{"formula": "BaSrSi", "sg": "F-43m", "xc": "LDA", "bulk modulus B_0 [GPa]": 26}
{"formula": "TiMo2V", "sg": "F-43m", "xc": "OFR2", "E_f [eV per atom]": -0.1}